Calculated properties

We ran HSE06 hybrid DFT on the vacancy–manganese complex (V_Ga–Mn_Ga) in hexagonal GaN (charge -3, spin 2, about Cs symmetry, nucleus: Ga with 4 N at 1.87 to 1.97 Å, 3.14 Å from the atom with the most spin, mean of 2 alike) (remark: may be spin-contaminated; the isotropic part lacks core polarization) and found that its gallium-69 hyperfine parameter along the principal axis of weakest coupling is 37.3 MHz, its intermediate-magnitude principal value of the ⁶⁹Ga hyperfine tensor is 39.1 MHz and its gallium-69 hyperfine parameter along the principal axis of strongest coupling is 43.3 MHz.